DFT results

Q: What does HSE06 hybrid DFT give for Cd3BeTe4 (space group Cmc21)?
A: The computed band gap Eg is 1.98 eV.

Task: estimate the r2SCAN meta-GGA result for RuO₂ (space group I4/m, No. 87).
Answer: computed band gap Eg 0.00 eV
In the lab, RuO2 (rutile, P42/mnm) shows a band gap of 0 eV (metallic, no gap).

Task: estimate the HSE06 hybrid DFT result for GdSbO₃ (space group Pnma, No. 62).
Answer: computed band gap Eg 1.52 eV

Q: What does HSE06 hybrid DFT give for Al₂WO₅ (space group P1̄, No. 2)?
A: The computed band gap Eg is 2.10 eV.